zircon-type scandium(III) phosphate, -0.5% biaxial strain in the (001) plane by rSCAN => orientationally averaged effective hole mass (harmonic average) 2.335 m_e
HfTiS4 (Cmmm), +4.5% biaxial strain in the (001) plane, other dimensions held by DFT-PBE (remark: doubtful: the gap is so narrow that the bands may be inverted) => orientationally averaged effective hole mass (harmonic average) 0.263 m_e
rhombohedral Al7As4Sb3 (R3m, No. 160), -4.5% biaxial strain in the (0001) plane by rev-vdW-DF2 (remark: doubtful: the gap is so narrow that the bands may be inverted) => orientationally averaged effective hole mass (harmonic average) 0.310 m_e
trigonal WMoSe2Te2 (P3m1, No. 156), -1.5% biaxial strain in the (0001) plane by optB88-vdW => orientationally averaged effective hole mass (harmonic average) 1.192 m_e, E(ε) − E(0) 6.316 meV atom⁻¹, average in-plane stress (tensile positive) -2.716 GPa
orthorhombic magnesium silicon nitride (Pna2_1, No. 33), -2% uniaxial strain along [100] by DFT-PBE => orientationally averaged effective hole mass (harmonic average) 1.450 m_e, E(ε) − E(0) 3.345 meV atom⁻¹, σ (uniaxial, tension positive) -4.748 GPa
orthorhombic YAgSe2 (P2_12_12_1, No. 19) by DFT-PBEsol => orientationally averaged effective hole mass (harmonic average) 0.486 m_e
tetragonal LaInScAlO6 (I-4, No. 82) by DFT-PBE => orientationally averaged effective hole mass (harmonic average) 1.201 m_e
rhombohedral Sc2O3 (scandium sesquioxide) (R-3c, No. 167) by DFT-PBEsol (remark: doubtful) => orientationally averaged effective hole mass (harmonic average) 1.504 m_e